DFT results

## Ni3Sn4/Si (111) interface
r2SCAN results
interface energy per unit area: 0.51 J/m2

## NbIr/AlGaAs2 (001) interface
r2SCAN results
interface energy per unit area: 1.04 J/m2

## VP/4H-SiC (0001) interface
r2SCAN results
interface energy per unit area: 1.27 J/m2

## V2AlC on ZnSe(001)
r2SCAN results
interface energy per unit area: 0.49 J/m2

## Ti5Si3/Si (001) interface, with Pd segregation
r2SCAN results
interface energy per unit area: 0.60 J/m2

## ScSi/Ge (110) interface
r2SCAN results
interface energy per unit area: 0.23 J/m2

## Ti3Cu4/CdS (10-10) interface
r2SCAN results
interface energy per unit area: -0.82 J/m2

## TaAl3/6H-SiC (000-1) interface
r2SCAN results
interface energy per unit area: 1.68 J/m2

## Nb on BeTe(001)
r2SCAN results
interface energy per unit area: 0.76 J/m2

## EuSi2/Si (001) interface, with P segregation
r2SCAN results
interface energy per unit area: 0.94 J/m2

## TiGa3/AlSb (001) interface
r2SCAN results
interface energy per unit area: 1.13 J/m2

## BePd/Si (110) interface
r2SCAN results
interface energy per unit area: 0.65 J/m2

## Lu3Si5/GaSb (110) interface
r2SCAN results
interface energy per unit area: -0.30 J/m2

## Hf5Si3/ZnO (10-10) interface
r2SCAN results
interface energy per unit area: -0.94 J/m2

## VRh3 on Si(111)
r2SCAN results
interface energy per unit area: -1.49 J/m2

## VPd3/GaAs (110) interface
r2SCAN results
interface energy per unit area: 0.36 J/m2

## MgLa/AlGaAs2 (110) interface
r2SCAN results
interface energy per unit area: -2.66 J/m2

## Ta3Sb/SiGe (001) interface
r2SCAN results
interface energy per unit area: 0.70 J/m2

## ErSb/InP (001) interface
r2SCAN results
interface energy per unit area: -0.12 J/m2

## TiC/Ge (001) interface
r2SCAN results
interface energy per unit area: 0.87 J/m2

## NiSi2/GaN (10-10) interface
r2SCAN results
interface energy per unit area: 1.44 J/m2

## ZrSi2/3C-SiC (110) interface
r2SCAN results
interface energy per unit area: 2.13 J/m2

## YRh2/CdS (0001) interface
r2SCAN results
interface energy per unit area: -0.75 J/m2

## Co2Si on Si(111), with segregated S
r2SCAN results
interface energy per unit area: 0.34 J/m2